{"compound": "monoclinic Rb₂NaLiCu₂As₂", "space_group": "Pm", "method": "PBEsol", "remark": "doubtful", "relative permittivity εr (electronic contribution, averaged over directions)": 9.263, "isotropically averaged refractive index n(λ → ∞)": 3.044}
{"compound": "cubic FrSrF₃", "space_group": "Pm3̄m", "system": "neutral V_Sr center, 35-site supercell", "method": "SOGGA", "total spin magnetic moment of the cell [Bohr magnetons]": 2, "largest local magnetic moment (spin contribution) [Bohr magnetons]": 0.198}
{"compound": "NiCu", "system": "(001) film, about 12 Å thick, with Ag for the outermost Cu", "method": "HSE06", "theoretical Eg [eV]": 0.00}
{"compound": "orthorhombic Rb₂CdPb", "space_group": "Cmcm", "method": "revPBE0", "theoretical largest Eg near the Fermi energy [eV]": 0.505, "theoretical ε(lowest unoccupied) − ε(highest occupied) [eV]": 0.505}
{"compound": "hexagonal Sr₆AlSb₂(101̄0) surface", "space_group": "P6̄2m", "system": "film 22.4 angstroms in thickness", "method": "PBEsol", "average nearest-neighbour interatomic distance [Å]": 3.332, "film thickness measured between the outermost atomic centers [Å]": 21.07, "shortest nearest-neighbor distance [Å]": 3.190}
{"compound": "orthorhombic Ga₇As₅Sb₂", "space_group": "Imm2", "system": "Se_Sb center, 1 in every 4 substituted", "method": "HSE06", "theoretical largest Eg near the Fermi energy [eV]": 0.647, "theoretical ε(lowest unoccupied) − ε(highest occupied) [eV]": 0.000}
{"compound": "Mg2Pb2SnS5", "space_group": "R3m", "system": "neutral Mg vacancy (site 1 of 2), 30-atom cell, from the pure elements", "method": "r2SCAN", "formation energy E_f [eV]": 3.16}
{"compound": "tetragonal HfZr₂CN₂(110) surface", "space_group": "I4/mmm", "system": "film 4.6 angstroms in thickness", "method": "HSE06", "work function φ [eV]": 2.37}
{"compound": "Hf2AlN", "space_group": "R-3m", "system": "(11-20) surface, 4.7 Å film", "method": "SOGGA", "theoretical Eg [eV]": 0.00}
{"compound": "tetragonal WPt₂Cu", "space_group": "P4/mmm", "system": "neutral Cu_Pt center, 32-site supercell", "method": "PBEsol", "electronic DOS in a window of about ±0.4 eV centered on the Fermi energy [states/eV per atom]": 0.472}
{"compound": "tetragonal V₃B₂", "space_group": "P4/mbm", "method": "r2SCAN", "heat of formation [eV per atom]": -0.80, "measured": "formation enthalpy = -303.76 kJ/mol, or -0.62965 eV/atom (298 K)"}
{"compound": "tetragonal La₂Pt₃Zn₄In", "space_group": "P4̄m2", "system": "neutral Laᵢ center, 30-atom simulation cell, with respect to the elemental phases", "method": "r2SCAN", "formation energy E_f [eV]": 3.21}